Se on Zn's site in CdZnSe2 (Cm) (site 2a at 0.75 0 0.24, in the growth that favours it most) was studied in r2SCAN+rVV10 with HSE06 band edges (remark: further charges may be stable), where its energy of formation for net charge +2 with the electron chemical potential at the VBM equals 1.14 eV, its energy of formation for net charge +1 with the electron chemical potential at the VBM equals 1.21 eV, its energy of formation for net charge 0 with the electron chemical potential at the VBM equals 1.74 eV, its energy of formation for net charge -1 with the electron chemical potential at the VBM equals 3.29 eV and its energy of formation for net charge -2 with the electron chemical potential at the VBM equals 4.78 eV.
Within r2SCAN with HSE06 band edges, indium on the gallium site in GaIn2Cu3Se6 (C2, no. 5) (under the most favorable growth conditions for the defect) is found to have an energy of formation for net charge 0 with the electron chemical potential at the VBM of -0.01 eV.
A vacancy on the zinc sublattice in wurtzite-stannite ZnCu2SiSe4 (under the most favorable growth conditions for the defect) was studied in r2SCAN with HSE06 band edges (remark: further charges may be stable), where its energy of formation for net charge -2 with the electron chemical potential at the VBM equals 2.05 eV.
Within r2SCAN with HSE06 band edges, interstitial H in Bi4V2O11 (P-1) (in the growth that favours it most) is found to have an energy of formation for net charge +1 with the electron chemical potential at the VBM of -1.60 eV, an energy of formation for net charge 0 with the electron chemical potential at the VBM of 0.57 eV and an energy of formation for net charge -1 with the electron chemical potential at the VBM of 4.49 eV.